DFT results

At the HSE06 on r2SCAN geometries level, an O atom (bonded to 3 In; to 4 In without the defect; 2.00 Å from the defect) at an O vacancy (charge 0; the missing O was bonded to 3 In; nearest metals In at 2.3 Å, In at 2.3 Å, In at 2.4 Å, In at 2.8 Å and In at 3.2 Å) in In-Zn-O in the amorphous phase (In:Zn at. ratio 5:1) (remark: such values missed their lab check; a learned potential made the glass) shows a C_Q (e²qQ/h) of ¹⁷O of 4.95 MHz.

At the r2SCAN with semicore states level, an O atom (bonded to 4 Zn at 1.90 to 2.07 Å) in a-In–Ga–Zn–O with cation ratio In:Ga:Zn = 1:1:2 (defect-free, quenched sample 8) (remark: such values missed their lab check; a learned potential made the glass) shows a C_Q (e²qQ/h) of ¹⁷O of 2.38 MHz.